First-principles data

| formula | space group | functional | elastic stiffness constant C11 [GPa] | elastic stiffness constant C12 [GPa] | elastic stiffness constant C13 [GPa] | elastic stiffness constant C33 [GPa] | elastic stiffness constant C44 [GPa] | elastic stiffness constant C66 [GPa] |
|---|---|---|---|---|---|---|---|---|
| SrNb2Ir2 | I4/mmm | r2SCAN | 241 | 118 | 97.9 | 180 | 49.3 | 72.8 |